Computed values

[HSE06 hybrid DFT] O12ReSc6 [R-3, No. 148], neutral O vacancy (V_O) (3-fold site), relative to the pure elements, supercell of 38 atoms: defect formation energy = 3.45 eV
[vdW-DF3-opt2] LaCuPdSb2 [P4/nmm], neutral Cu-on-Sb antisite (4-fold site), 40-atom cell, from the pure elements (remark: doubtful: it includes the strain energy of another functional's geometry): defect formation energy = 0.35 eV
[r2SCAN meta-GGA] As4Ga3In3Sb2 [Pmm2, No. 25], neutral In vacancy (V_In) (site 2 of 3), relative to the pure elements, supercell of 24 atoms: defect formation energy = 2.50 eV
[GGA-PBEsol] ordered Ga0.8Al0.2P0.6Sb0.4 [Cm, No. 8], neutral Ga self-interstitial (Ga_i), relative to the pure elements, supercell of 30 atoms: defect formation energy = 2.23 eV